We ran r²SCAN+D3(BJ)+SOC on a two-dimensional crystal of InBiS (space group C2/m) (1L) and found that its cleavage energy is 0.35 J/m².

We ran TM on Au₄GeP₁₀ (space group R3m) and found that its density of electronic states g(E) within roughly 0.4 eV on either side of the Fermi level is 0.139 states/eV per atom.

When a (110)-oriented surface of IrNi₅Zn₄ (space group P4/mmm) (5.6 Å slab) is calculated with HSE06, the calculated electronic band gap is 0.00 eV.

We ran MS-PBEl on a (101)-oriented film of YNi₂Cu₄ (thickness: approx. 8 Å, indexing: ordered cell, substitution: Ag for outermost Cu) and found that its workfunction is 4.42 eV.